Calculated properties

In-Ga-O in the amorphous phase (In:Ga at. ratio 2:1), O atom (bonded to 3 In and 1 Ga; 3.92 Å from the defect) at interstitial H (charge -1; as H on metal; nearest metals In at 2.0 Å, In at 2.0 Å, Ga at 3.0 Å, Ga at 3.2 Å and In at 3.5 Å) | HSE06 on r2SCAN geometries (remark: such values missed their lab check; a learned potential made the glass; usually not the lowest form at this charge; includes a lasting rearrangement of the glass) | ¹⁷O quadrupolar coupling constant C_Q: 2.34 MHz
cation-deficient wurtzite AlN with 2.08% of cation sites vacant to compensate Hf on 6.25% of cation sites, (0001) film, ε$_{xx}$ = ε$_{yy}$ = -3%, single SQS cell (Al$_{44}$Hf$_{3}$N$_{48}$), lowest unconstrained switching pathway found, 48 f.u. switched | HSE06 on r2SCAN+rVV10 geometries (remark: not checked against measurements) | ferroelectric switching energy barrier: 79.9 meV per formula unit
Ru replacing Co at the coincident-site interface formed by Si-terminated CoSi$_{2}$(111) and Si-terminated 3C-SiC(111), interfacial solute density of one atom per 1.10 nm², 9:13 surface cells in coincidence at 13.9°, SiC side strained by 1.5% and 1.5% | r2SCAN (remark: this method missed its lab check; an idealized interface, with no sites tried inside the SiC) | Rice-Wang strengthening energy per solute atom (positive = strengthening, negative = embrittling), solute remaining on the CoSi$_{2}$ surface: 0.15 eV | solute effect on work of separation, ΔW$_{sep}$ per unit area, solute on the CoSi$_{2}$ cleavage surface: 0.02 J/m2
the reaction Al(CH3CH(CH2)CH3)2* → Al(CH3CH(CH2)CH3)* + CH3CH(CH2)CH3* on Al/Ru-terminated RuAl(110) | harmonic transition-state theory on optB88-vdW//rev-vdW-DF2 (remark: the same calculation in rev-vdW-DF2 missed its lab check on barriers) | log10 of the forward rate constant in s⁻¹ at 200 °C: 10.7 | log10 of the forward rate constant in s⁻¹ at 300 °C: 11.0 | log10 of the forward rate constant in s⁻¹ at 400 °C: 11.2 | log10 of the reverse rate coefficient in s⁻¹ per surface site at 300 °C, for unit coverages of the reacting species: 9.0
(110)-oriented silicon with hydrogen surface termination outside the reaction site, band of the umbrella of CH3 bonded to Si (one mode per cell) at the reacting site after the step SiH3CH3(g) → SiH3* + CH3* (at two bonded surface atoms (bare Si and bare Si)), cell area 1.3 nm² | r2SCAN+rVV10 (remark: the product may have lower forms) | harmonic normal-mode frequency: 1249 cm-1 | ν̃_harm with H replaced by ²H: 972 cm-1
monoclinic ZrO2 in P21/c, Pd on Zr's site, net spin 0 μB at charge 0 and 1 μB at charge -1 | HSE06 (remark: the host also self-traps holes; such values missed their lab check) | PL band width W(0 K) for hole capture by the -1 state: 0.57 eV
O interstitial near the amorphous HfO$_{2}$/amorphous SiO$_{2}$ interface, 1.3 Å into the amorphous HfO2 from interface 1, bonded to 3 Hf at charge +1, bonded to 1 Hf + 1 Si at charge -2, Fermi level at the VBM of amorphous HfO2, against O2 molecules | HSE06 (remark: one site in one model; the defect moves or rebonds away from this site; not checked against measurements) | formation energy, charge state +1: 1.05 eV | formation energy, charge state 0: 1.38 eV
BiSbTe$_{3}$ in P2/m, La$_\text{Sb}$ defect, ordered compound, μ$_{i}$ set to the pure elements | HSE06 (remark: an unsure finite-size correction; a hybrid suits this metal reservoir poorly; not checked against measurements) | formation energy for E$_{F}$ in the middle of the band gap: -3.82 eV | thermodynamically stable charge state at E$_{F}$ = E$_{VBM}$ + E$_{g}$/2: 0.00 e | formation energy at the VBM for charge state 0: -3.82 eV
amorphous phase of Si$_{4}$O$_{5}$N$_{2}$, reaction Si-N + HCl → Si-Cl + H-N of one molecule with one Si-N bond, at one 1.75 Å bond picked for a low transition state, with the attacked Si bonded to 2 O and 2 N, and the leaving N to 3 Si at angles of 115° and 129° to the bond, with the molecule beside it, before it reacts | r2SCAN+rVV10 (remark: a learned potential made the glass) | Bader charge on Si at the site of attack: 3.17 e | QTAIM charge of the leaving N atom: -2.30 e | q$_{Bader}$(Cl of the molecule): -0.36 e | Bader charge q(H) of the transferred atom: 0.36 e
pristine W(110), surface W atom (bonded to 10 W, and to P of the adsorbate; 0.1 Å above the adsorbate-free surface's top heavy atom) beside intact adsorbed PH3, adsorbed at a surface density of 0.88 × 10¹⁴ per cm² | r2SCAN+rVV10 (remark: at best metastable, as a reacted form is lower) | minimum W–W bond length: 2.75 angstrom | length of the longest tungsten–tungsten bond: 3.17 angstrom | W(surface)-P(adsorbate) bond distance: 2.47 angstrom
bare Mo(110) surface, band of the C-H stretch of CH bonded to two C and Mo (one mode per cell) at the reacting site before the step C5H5* + H* → CpH (earlier: CpH dissociates at a bond to H), cell area 1.1 nm² | rev-vdW-DF2 (remark: not checked against measurements) | infrared intensity per cell for polarization perpendicular to the surface: 0.0 km/mol
CHC* → CH* + C* on Ir(100) | RPBE//rev-vdW-DF2 (remark: not checked against measurements) | ΔE$_{rxn}$ (species adsorbed separately): -0.56 eV